Calculated properties

OH-terminated α-cristobalite SiO2(101) with 4.9 single Si-OH groups per nm², band of the Si-O stretch of O bonded to Hf and Si (mixed with the Hf-O stretch of O bonded to Hf and Si; one mode per cell) at the reacting site after the step O-H* + HfI4 → O-HfI3* + HI, 1.6 nm² cell
functional: r²SCAN+rVV10
remark: such values missed their lab check in r2SCAN+rVV10; the product may have lower forms
harmonic vibrational wavenumber ν̃: 1019 1/cm
harmonic wavenumber ν̃ of the deuterated analogue (D instead of H): 1021 1/cm